Simulation summary

Crystal & Space group & Theory & Remark & θ$_{D}$ from the mean sound velocity [K] \\
\hline
PbHgSn2Se4 & Cccm & PET-OMAD-S (machine-learned potential) & - & 166.9 \\
tetragonal Co$_{2}$NiPt$_{7}$Pd$_{2}$ & I4mm, #107 & EAM (force field) & - & 275.8 \\
hexagonal AcAt$_{3}$ & P6$_{3}$/m, #176 & GGA-PBEsol & - & 110.3 \\
orthorhombic Sc$_{3}$Mn$_{2}$CuPb$_{3}$ & Amm2, #38 & PET-OMat-S (machine-learned potential) & - & 223.6 \\
Ru5AuGa6 & Immm & GGA-PBEsol & - & 398.4 \\
orthorhombic ordered Hf$_{2}$Ir$_{2}$CoNiAl$_{0.5}$Ga$_{1.5}$ & Fmm2, #42 & MACE-MPA-0 (machine-learned potential) & doubtful: it relaxed to a cell whose proportions differ from the given one's by over 8% & 252.9 \\
orthorhombic ScHfIr$_{2}$ & Immm, #71 & GGA-PBEsol & - & 292.7 \\
cubic KRbLiHgF$_{6}$ & F$\bar{4}$3m, #216 & SevenNet-0 (machine-learned potential) & - & 227.8 \\
orthorhombic LiAlSnSe$_{4}$ & Imma, #74 & SevenNet-0 (machine-learned potential) & - & 213.8 \\
orthorhombic CuAgHgSiSe$_{2}$Te$_{2}$ & Aem2, #39 & MACE-MPA-0+D3(BJ) (machine-learned potential) & - & 163.2 \\
orthorhombic Pt$_{6}$CoAl$_{2}$ & Fmmm, #69 & PET-OMat-S (machine-learned potential) & - & 275.9 \\
orthorhombic CoPTe & Pmn2$_{1}$, #31 & GGA-PBEsol & - & 452.7 \\